rev-vdW-DF2 predicts that CH3NCH2CHN(CH3)CH3/NiSi(111) with mixed Ni/Si termination has a d(N_ads–Si_surf), shortest of 1.75 Å, a d(C_ads–Si_surf), shortest of 1.98 Å, a length of the longest C-N bond within the adsorbed species of 1.53 Å and a d_C–C of the adsorbed species of 1.52 Å.

ωB97M-V//ωB97X-D3(BJ) predicts that gaseous SiF2(NHtBu)⁺ (cation of: (tert-butylamido)difluorosilicon) has a ground-state spin multiplicity (2S + 1) of 1.

transition-state theory on PBEsol with r2SCAN+rVV10's prefactor predicts that a Ru adatom on a pseudomorphic monolayer of Ir on Ru(0001) (remark: not checked against measurements; functionals disagree on its spin; the added element's arrangement is assumed) has a jump rate per path along the easiest diffusion direction at 25 °C of 1.1e+06 s⁻¹, a jump rate per path along the easiest diffusion direction at 100 °C of 2.1e+07 s⁻¹, a jump rate per path along the easiest diffusion direction at 250 °C of 5.8e+08 s⁻¹ and a jump rate per path along the easiest diffusion direction at 400 °C of 3.7e+09 s⁻¹.

DD-r2SCAN predicts that a P substitutional on O in indium gallium zinc oxide (InGaZnO4) (#10) (ordered-cation cell, O site, neighbours 2 Ga + 2 Zn, d_avg = 2.03 Å, M = 0 μB (q = +1), M = 1 μB (q = 0), metastable at q = +1) (remark: one charge is never the lowest (negative U); such values missed their lab check) has a relaxation energy in charge state +1, from the equilibrium geometry of charge state 0 of 1.50 eV.

harmonic transition-state theory on rev-vdW-DF2 predicts that the reaction acac* + O* → CH3C(O)CHC(CH2)O* + OH* on Mo(111) (acac: acetylacetonate) (remark: this method missed its lab check on barriers) has a log₁₀(k_1/s⁻¹), forward step, per site with θ = 1 for each adsorbed reactant, T = 200 °C of 5.5, a log₁₀(k_1/s⁻¹), forward step, per site with θ = 1 for each adsorbed reactant, T = 300 °C of 6.7, a log₁₀(k_1/s⁻¹), forward step, per site with θ = 1 for each adsorbed reactant, T = 400 °C of 7.5 and a 300 °C reverse rate constant per site at unit coverages, log10(k/s⁻¹) of 8.6.

BEEF-vdW on rev-vdW-DF2 geometries gives an ordered monolayer of the thiol C12H10S (R-SH → RS* + ½ H2, R = biphenyl-4-yl) on clean Cu(100) (remark: this kind of calculation missed its lab check; without the metal adatoms that real thiolates bind) a packing density with the lowest energy per molecule among 3.94, 4.51 and 5.26 of 3.94 molecules/nm².

PBEsol + a Boltzmann-Landauer line model predicts that a polycrystalline C11b MoSi2 interconnect line with a 2 nm nonconducting liner (trench AR 2, 295 K, non-specular walls, grains one line-width long) (remark: not checked against measurements; some of the line model's inputs missed their lab checks; the grain boundaries' resistance may depend on the cell; the grain boundaries' resistance may not be converged) has a unit-length resistance of the line at a trench width of 10 nm of 45000 Ω/μm, a unit-length resistance of the line at a trench width of 15 nm of 8900 Ω/μm, a unit-length resistance of the line at a trench width of 20 nm of 3190 Ω/μm and a unit-length resistance of the line at a trench width of 50 nm of 172 Ω/μm.

DD-RSH-CAM gives interstitial Mg in rhombohedral Sb2Te3 (R-3m) (remark: a further charge may be stable; a lower state may be missing; this method missed its lab check) a maximum stable charge state, q_max of 2 e and a minimum stable charge state of 0.00 e.

r²SCAN predicts that N on O's site in amorphous In2O3 (at an O site originally bonded to In at 2.12 Å, In at 2.12 Å, In at 2.18 Å, In at 2.25 Å) (remark: a learned potential made the glass; not checked against measurements, and a related check on crystals missed; the RPA puts such levels lower in energy; one site in one model) has a transition level ε(+/−) measured down from the CBM of 0.51 eV.

transition-state theory on HSE06-D3(BJ)//r2SCAN+rVV10 gives the reaction O-H* + MoCl5 → O-MoCl4* + HCl at a full inhibitor layer of 1,3-diisopropylimidazol-2-ylidene (bound by IiPr + H* → C9H17N2*; 0.7 per nm²) on a-SiO2 with a surface OH coverage of 4.1 per nm² (surface cell area 1.45 nm², p = 10 Pa) (remark: not checked against measurements; one patch of a glass that a learned potential made; the slab has a lower form; with estimated vibrations) an E_A (Arrhenius) for volatile product desorption at 400 °C of 0.48 eV and a log10(k_des/s⁻¹) of the gaseous product at 400 °C of 10.8.

PBEsol on rescaled r2SCAN geometries (VASP) gives substitutional N on the Si site at the (3,1) single Shockley stacking fault on the (0001) plane in carborundum (SiC) (#186) (4H polytype, Zhdanov notation read towards the Si face, charge state +1, referenced to its bulk cubic site on the lower-energy side of the polar fault) (remark: not checked against measurements; uncertain by about 0.005 eV from the potential step across the fault) a site energy at 0.9 Å from the fault center toward the anion face (cubic stacking) of 0.074 eV, a relative energy of the site with local hexagonal stacking 1.6 Å from the fault midplane on the cation-face side of 0.146 eV and a site energy at 3.5 Å from the fault center toward the anion face (cubic stacking) of -0.014 eV.

r2SCAN+rVV10 predicts that a neutral Sn atom on Si's site in clean Si(001)-(2×1) surface, ε_xx = ε_yy = −1.5% (lateral cell area of 2.29 nm²) has an average bond length between a Sn atom in the sixth atomic layer and its host neighbors of 2.52 Å and a mean length of the Sn atom's bonds to the host (in the ninth atomic layer) of 2.51 Å.

r2SCAN-D4//ωB97X-D3(BJ) gives the gas-phase protolysis WH2Cp2 + CH3OH → WH(CH3O)Cp2 + H2 (remark: the same calculation in ωB97M-V missed its lab check on activation energies) an enthalpic barrier at 298 K from infinitely separated reactants along the singlet reaction path of 200.6 kJ/mol.

r2SCAN+rVV10 gives a freestanding (001)-oriented HfO2 thin film 6 cation layers thick, cut from the ferroelectric orthorhombic Pca2_1 phase (polar along c, F⁻ addition (positive face) paired with O-to-F exchange (negative face), 1 of each per cell, in-plane area 26 Å²) (remark: not checked against measurements) a cation layer 1 effective coordination number (layers numbered from the +P face) of 5.5, a cation layer 2 effective coordination number (layers numbered from the +P face) of 6.9, a cation layer 3 effective coordination number (layers numbered from the +P face) of 6.8, a cation layer 4 effective coordination number (layers numbered from the +P face) of 6.8, a cation layer 5 effective coordination number (layers numbered from the +P face) of 6.7 and a cation layer 6 effective coordination number (layers numbered from the +P face) of 5.8.

PBE0-D3(BJ)/SMD//B3LYP-D4 gives Si(GeH3)2(SiH3)-H + H2O (aqueous Si-H cleavage, SiGe cluster model) (model with 3 extra explicit waters, reacting associatively in pure water) (remark: this method missed its lab check; in ωB97M-V/SMD it lies below a neighboring minimum, so is no barrier from that side) a ΔG_TS1 vs. isolated reactants (Si–O bond making plus 2 H transfers, T = 25 °C) of 107.4 kJ/mol.

LDA predicts that a 5-layer stack of BN in Ab Bc Ca Bc Ca stacking (stacking notation starts at the bottom, capitals mark anions) (remark: not checked against measurements) has a vdW gap d_vdW between layers 1 and 2 from the bottom (atomic plane to atomic plane) of 3.228 Å, a vdW gap d_vdW between layers 2 and 3 from the bottom (atomic plane to atomic plane) of 3.232 Å, a vdW gap d_vdW between layers 3 and 4 from the bottom (atomic plane to atomic plane) of 3.228 Å and a vdW gap d_vdW between layers 4 and 5 from the bottom (atomic plane to atomic plane) of 3.224 Å.

transition-state theory on rev-vdW-DF2//r2SCAN+rVV10 predicts that the reaction Ru(tmm)(CO)3 → Ru(tmm)(CO)2* + CO* (Ru(tmm)(CO)3 = tricarbonyl(trimethylenemethane)ruthenium) at a full inhibitor layer of acetylacetone (enol) (bound by Hacac → C5H7O2* + H*; 2.6 per nm²) on clean C54-TiSi2(001) (surface cell area 1.57 nm², p = 10 Pa) (remark: not checked against measurements; a higher saddle may lie on the way; from a constrained structure, not a true saddle; other bonds change too; the inhibitors move aside, over an unknown barrier; the product can fall back, so it assumes a further step that takes 1 s; the slab has a lower form; with estimated vibrations) has a log₁₀ of the net reaction rate per surface site (s⁻¹) at 150 °C, side reactions ignored of -34.4, a log₁₀ of the net reaction rate per surface site (s⁻¹) at 250 °C, side reactions ignored of -30.8 and a log₁₀ of the net reaction rate per surface site (s⁻¹) at 350 °C, side reactions ignored of -28.3.

LDA predicts that tetragonal (P42/nmc) Hf0.5Zr0.5O2 with Dy on 12.5% of the cation sites and compensating vacancies on 3.12% of the O sites (stress-free, one quasi-random Hf14Zr14Dy4O62 cell) (remark: the same calculation in r2SCAN+rVV10 missed its lab check; the tetragonal cell is distorted, and is tetragonal only on average; nearer to cubic than to tetragonal) has an energy relative to the polar orthorhombic Pca2_1 phase of -38.9 meV per formula unit.

a mean-field microkinetic model on rev-vdW-DF2 (worse than guessing on published processes) predicts that thermal ALD of Ni2Si on Ni-terminated δ-Ni2Si(100) (axes b < a < c) from Ni(CH2CHCH2)Cp, then Si3H8 (doses: 10 Pa for 2 s then 100 Pa for 10 s, with 5 s purges) (remark: this model missed its lab check; growth from the precursor alone may be false; the precursor already loosens a ligand as it lands; the model has no sink for the precursor's carbon, so any that stays limits growth; saturation is unsure, as dense layers rebuild the surface; no growth of Ni2Si, with solid C favoured; that may be false, as this functional puts deposition too far uphill) has a net Ni atom uptake per ALD cycle at 100 °C of 0.00 atoms/nm², a net Si atom uptake per ALD cycle at 100 °C of 0.0077 atoms/nm², a net Ni atom uptake per ALD cycle at 200 °C of 0.00 atoms/nm², a net Si atom uptake per ALD cycle at 200 °C of 0.00 atoms/nm², a net Ni atom uptake per ALD cycle at 300 °C of 0.00 atoms/nm² and a net Si atom uptake per ALD cycle at 300 °C of 0.00 atoms/nm².

ωB97M-V//ωB97X-D3(BJ) gives the gas-phase dissociation FeCpCl(CO)2 → FeCpCl(CO) + CO (remark: not checked against measurements; a ground state's spin is unsure) a bond dissociation energy at 0 K of 0.79 eV.

detailed balance with unit sticking on rev-vdW-DF2 predicts that adsorbed NH3 on Rh(211) (remark: this method missed its lab check on binding energies) has a base-10 logarithm of the desorption rate constant in s⁻¹ at 200 °C of 2.9, a base-10 logarithm of the desorption rate constant in s⁻¹ at 300 °C of 5.0 and a base-10 logarithm of the desorption rate constant in s⁻¹ at 400 °C of 6.3.

optB86b-vdW predicts that 2L ZrSe2 with antiparallel AbC-AcB stacking order (compressed along the stacking direction at 2 GPa, stacking written bottom first, anions in caps) (remark: not checked against measurements; sensitive to the choice of valence shells) has a perpendicular distance between facing atomic planes of neighbouring layers of 2.848 Å.

rev-vdW-DF2 predicts that substitutional Br at the Mo site 1.5 Å below the Si-terminated Mo3Si(110) surface (Br shifts off the site during geometry optimization) (remark: metastable, as the impurity lies lower away from the site) has a height of the bromine atom over the uppermost atoms of the pristine surface of 0.20 Å, an off-centre displacement of the bromine atom of 1.73 Å, a nearest Br–Si separation of 2.55 Å, a nearest Br–Mo separation of 2.85 Å, a net Bader charge of Br of -0.53 e and a Δr_max (host atoms) of 0.37 Å.

r2SCAN-D4//ωB97X-D3(BJ) predicts that the gas-phase dissociative ionization e⁻ + iPr → CMe2 + H⁺ + 2 e⁻ (parent molecule: isopropyl radical) (remark: not checked against measurements; a ground state's spin is unsure) has a thermodynamic threshold energy at 0 K of 18.22 eV.